{"compound": "ReWS2Se2", "space_group": "P3m1, No. 156", "method": "LDA", "remark": "doubtful: it includes the strain energy of another functional's geometry", "E_form [eV atom⁻¹]": -0.6}
{"compound": "CuCo2AuSn2", "space_group": "P-3m1", "method": "GGA-PBE", "E_form [eV atom⁻¹]": 0.1}
{"compound": "Sc3Ni9Ga4", "space_group": "Pm-3m, No. 221", "method": "GGA-PBE", "E_form [eV atom⁻¹]": -0.5}
{"compound": "ZrWHf2N4", "space_group": "P-3m1, No. 164", "method": "revTPSS", "remark": "doubtful: it includes the strain energy of another functional's geometry", "E_form [eV atom⁻¹]": -1.1}
{"compound": "CoBi2Te4", "space_group": "R-3m", "method": "LDA", "remark": "doubtful", "E_form [eV atom⁻¹]": 0.0}
{"compound": "LaScAl2O6", "space_group": "I-42m", "method": "r²SCAN", "E_form [eV atom⁻¹]": -3.5}
{"compound": "HfNbC2", "space_group": "R-3m, No. 166", "method": "GGA-PBEsol", "E_form [eV atom⁻¹]": -0.9}
{"compound": "Sb4CoNi3O12", "space_group": "P-1, No. 2", "method": "PBE+U", "E_form [eV atom⁻¹]": -1.6}